First-principles data

tetragonal SnZrBa2O6 (P4/mmm), +2.4% equibiaxial strain in (001); DFT-PBEsol (remark: without LO-TO splitting); highest Γ-point phonon frequency 743 1/cm
cubic TiGeO4 (F-43m), under 4.5 GPa; BLYP (remark: without LO-TO splitting); highest Γ-point phonon frequency 1048 1/cm